Computed values

Calculations on ZrMoSe4 (C2/m) with r²SCAN+rVV10 yield a net magnetic moment of 0.33 μB per atom.